Calculated properties

According to r2SCAN + T-matrix and Boltzmann transport, Sc on C's site in 4H-SiC [P63mc] (4H polytype, hexagonal (h) C site, charge +1, Sc relaxed off the site, like an interstitial beside a vacancy, no free-carrier scattering, 1e20 defects/cm³) (remark: this method missed its lab check on dopants that give free carriers; the defect's scattering is probably a little low) has a 300 K lattice thermal conductivity k_⊥c of 181 W/m·K and a lattice contribution to the thermal conductivity in the c direction at room temperature of 163 W/m·K.